At the ωB97M-V//ωB97X-D3(BJ) level, the gas-phase reaction Si(CH3)2(N(CH3)2)2 + Si(CH3)(OSiH3)3 → Si(CH3)3(N(CH3)2) + Si(OSiH3)3(N(CH3)2) (second reactant: a molecular model of a methyl; surface modeled: a low-k organosilicate) (remark: not checked against measurements) shows an activation enthalpy at 298 K (from separated reactants, singlet path) of 219.7 kJ/mol.
According to ωB97M-V//ωB97X-D3(BJ), the gas-phase dissociation Ta(NtBu)(NEtMe)2 → Ta(NEtMe)2 + NtBu (remark: not checked against measurements) has a bond dissociation energy at 0 K of 5.81 eV.
At the rev-vdW-DF2 level, surface-bound N2 on aluminum-terminated Al3Ta(110) (remark: this method missed its lab check) shows an adsorption energy (negative if bound) of -0.12 eV and a formation energy (against NH3(g) and H2(g)) of 1.57 eV.
At the binary-encounter-Bethe (BEB) theory on Hartree-Fock orbitals with an ωB97M-V threshold level, gaseous MgHEt (name: ethylhydridomagnesium) (remark: not checked against measurements) shows an electron-impact ionization rate coefficient (Maxwellian electrons, kT = 2 eV) of 4.8e-16 m³/s, an electron-impact ionization rate coefficient (Maxwellian electrons, kT = 3 eV) of 3.2e-15 m³/s, an electron-impact ionization rate coefficient (Maxwellian electrons, kT = 5 eV) of 1.8e-14 m³/s and an electron-impact ionization rate coefficient (Maxwellian electrons, kT = 10 eV) of 7.9e-14 m³/s.
At the r2SCAN ΔSCF on r2SCAN+rVV10 geometries level, an N atom (in C2H6N; bonded to 2 C, and to Si of the surface) of reacted Sn(NMe2)4 (split into C6H18N3Sn (on Ge) and C2H6N (on Si)) on (2×1)-reconstructed Si0.5Ge0.5(100) with each dimer atom capped by a single H (adsorption density 0.82 nm⁻²) (remark: its lab check passed, but had no case like this; one random arrangement of the alloy; other products may be lower) shows a core-level N 1s binding energy (from the vacuum level of the adsorbate-free surface, calibrated to one measured line) of 402.79 eV.
At the r²SCAN level, copper interstitial in amorphous W4N (initially placed in the largest voids and relaxed, averaged over sites) (remark: this method missed its lab check; a learned potential made the glass; the glass settled further at some sites; single hops understate the barrier to diffusion) shows a barrier of the easiest single hop of 1.59 eV and a solution energy at the easiest hop's saddle (against bulk Cu) of 2.80 eV.
At the rev-vdW-DF2 level, the dissociation of adsorbed HCOO into adsorbed HCO and O on Ni(111) shows a O-C distance in the transition state (breaking bond) of 1.85 Å, a magnitude of the transition state's imaginary frequency (rigid slab) of 313 cm-1, a net Bader charge on the adsorbate in the transition state of -0.96 e and a zero-point correction to the forward barrier of -0.08 eV.
According to HSE06, C replacing O adjacent to a vacancy on the O sublattice in corundum (aluminium oxide) (defect charge +1, electron spin 1/2, point symmetry ~C1) has a net spin on all the Al atoms of 0.09 electrons, a net spin on all the C atoms of 0.75 electrons and a net spin on all the O atoms of 0.16 electrons.
According to HSE06, Al replacing Ga in gallium(III) arsenide has an only stable charge of 0.00 e.
According to r²SCAN, H in an interstitial position in hafnium dioxide (Pca21) (N↑ − N↓ equivalent to 1 μB at q = 0 and 0 μB at q = -1, higher-lying local minimum at q = 0) (remark: one charge is never the lowest (negative U); this method missed its lab check) has a transition level above valence band (0/-1) of 1.87 eV and a transition level below conduction band (0/-1) of 3.07 eV.
According to r²SCAN, YCoAl2 (Cmcm) (r2SCAN-optimized geometry with lattice parameters a < c < b) has a ballistic conductance per area (across the (111) plane) of 0.613 ×10¹⁵ S/m².
According to PBEsol, the yttrium adatom on the yttrium-terminated (100) face of C15-phase Al2Y (ideal bulk truncation, energetically most favorable termination) (remark: the same calculation in r2SCAN missed its lab check on pure metals' adatoms; its lowest form is Y on Al's site plus Al adatom; this ideal face wouldn't be stable in equilibrium) has a migration barrier (along the slower of two perpendicular surface axes) of 1.36 eV, an activation energy of diffusion, formation plus migration (along the slower of two perpendicular surface axes, stoichiometric crystal at 300 °C) of 1.81 eV, a migration barrier counted from the lowest metastable state on its path (along the slower of two perpendicular surface axes) of 0.94 eV, a migration barrier (along the faster of two perpendicular surface axes) of 0.72 eV, an activation energy of diffusion, formation plus migration (along the faster of two perpendicular surface axes, stoichiometric crystal at 300 °C) of 1.17 eV and a migration barrier counted from the lowest metastable state on its path (along the faster of two perpendicular surface axes) of 0.30 eV.
According to r2SCAN on r2SCAN+rVV10 geometries, a vacuum-separated ZrO2 (100) slab containing 8 cation planes and constructed from the tetragonal structure (space group P42/nmc) (indexing cell 3.6 × 3.6 × 5.2 Å, biaxial strain: -1.5%, adsorbates: none) (remark: not checked against measurements) has an energy of the equally strained crystal that it was cut from relative to the bulk monoclinic (P21/c) phase without strain of 100.9 meV per cation.
According to PBE0-D3(BJ)//ωB97X-D3(BJ), the dissociation of GeHBr3 into GeHBr2 and Br in the gas phase (remark: not checked against measurements) has a bond dissociation energy at 0 K of 3.25 eV.
According to PBEsol, a single Mo adatom on 1 ML pseudomorphic Mo/Ta(110) (remark: not checked against measurements; the added element's arrangement is assumed) has a hopping diffusion barrier in the easiest direction of 0.690 eV and a barrier for exchange with a surface atom of 1.271 eV.
At the harmonic transition-state theory on RPBE//rev-vdW-DF2 level, the dissociation of adsorbed CCHCHC(O)CHC into adsorbed CCHC(O)CHCC and H on Mo(110) shows a log10 of the forward rate constant in s⁻¹ (200 °C) of 4.6, a log10 of the forward rate constant in s⁻¹ (300 °C) of 6.1, a log10 of the forward rate constant in s⁻¹ (400 °C) of 7.2 and a log10 of the backward rate constant in s⁻¹ (300 °C, per site at unit coverages) of 4.6.
At the dielectric-dependent range-separated hybrid r2SCAN level, a vacancy of Te beside a vacancy of Te across the layer in free-standing monolayer 2H-MoTe2 (remark: the defect holds the carrier little better than the perfect sheet does; such values missed their lab check) shows a transition level above valence band (-1/-2) of 2.03 eV, a transition level below conduction band (-1/-2) of -0.13 eV and a transition level relative to the vacuum level (-1/-2) of -3.37 eV.
According to ωB97M-V//ωB97X-D3(BJ), gaseous c-C4HF7 (name: heptafluorocyclobutane) (remark: probably too low, as the hole spreads too widely) has a vertical ionization energy of 11.96 eV.
According to r2SCAN+rVV10, an O atom (bonded to C) of intact adsorbed CO2 on unpassivated silicon (100) in the p(2×2) tilted-dimer structure (adsorption density 0.85 nm⁻²) has a bond length O-C of 1.19 Å and a height above the adsorbate-free surface's top heavy atom of 2.5 Å.
According to r²SCAN, an O atom (bonded to 4 In; 2.78 Å from the defect) at an O vacancy (charge 0; the missing O was bonded to 4 In; nearest metals In at 1.9 Å, In at 2.2 Å, In at 2.6 Å, In at 2.7 Å and Zn at 3.2 Å) in amorphous phase of In-Ga-Zn-O with 2:1:1 cation stoichiometry (remark: not checked against measurements; a learned potential made the glass; with the core hole its sign may differ) has an initial-state O 1s binding-energy shift (relative to its element's mean in the defect-free film) of 0.37 eV and an initial-state O 1s binding-energy shift (relative to the same atom without the defect) of 0.04 eV.
According to r2SCAN+rVV10 on rescaled rev-vdW-DF2 geometries, interstitial Cl in the subsurface of Si-terminated C54-TiSi2(111) (axes a < b < c, 1.5 Cl atoms/nm², most stable site 2.15 to 4.3 Å deep) (remark: the same calculation in rev-vdW-DF2 missed its lab check on pure metals; the clean surface is partly reconstructed; metastable, as a structure with a displaced host atom lies over 1 eV lower) has an absorption energy (Cl taken from gaseous HCl minus ½ H2, negative if exothermic) of 4.18 eV and an energy relative to Cl on the surface of 5.18 eV.
According to ωB97M-V//ωB97X-D3(BJ), the gas-phase dissociative ionization e⁻ + Co(allyl)(CO) → Co(CO) + allyl⁺ + 2 e⁻ (remark: not checked against measurements; spin-contaminated) has a thermochemical threshold energy at 0 K of 10.66 eV.
According to LC-ωPBE-D3(BJ)/SMD//B3LYP-D4, the aqueous oxidation of the Ge-H bond of Ge(OH)3-H by peracetic acid (3 further explicit waters, etchant at 1 mol/L, multistep oxidation) (remark: this method missed its lab check) has a Gibbs energy of the reactant complex relative to the separated reactants (25 °C) of 23.2 kJ/mol, a Gibbs energy of the first transition state relative to the separated reactants (Ge-O forms and 2 H transfers, 25 °C) of 68.1 kJ/mol, a Gibbs energy of the intermediate relative to the separated reactants (adduct, 25 °C) of 52.2 kJ/mol, a Gibbs energy of the second transition state relative to the separated reactants (H-O forms, Ge-H breaks and O-O breaks, 25 °C) of 155.6 kJ/mol and a Gibbs energy of the product complex relative to the separated reactants (25 °C) of -365.4 kJ/mol.
At the r²SCAN level, an O vacancy with added H near the interface of amorphous Al2O3 on amorphous InGaZn4O7 (1.0 Å into the amorphous InGaZn4O7 from interface 1) (remark: one site in one model; shallow levels aren't counted; the passivant doesn't stay bonded at the defect; includes a wider rearrangement of the stack; its depth differs with its charge) shows a stable charge across the gap of amorphous InGaZn4O7 of 3 e.